Calculated properties

Crystal & Case & Theory & Remark & ⁶⁷Zn quadrupole coupling constant (C_Q) [MHz] \\
\hline
amorphous InGaZnO₄ with a low mass density of 4.75 g cm⁻³ & Zn atom (bonded to 3 O and 1 H; to 4 O without the defect; 1.63 Å from the defect) at an O vacancy holding one H (charge -1; as H on metal; the missing O was bonded to 1 In, 1 Ga and 1 Zn; nearest metals Zn at 1.6 Å, Ga at 2.0 Å, In at 2.5 Å, Ga at 3.2 Å and Zn at 3.7 Å) & LAK on r2SCAN geometries & such values missed their lab check; a learned potential made the glass; metals trap two of the electrons, and in HSE06 such forms are almost never as stable as charge +1 & -20.3 \\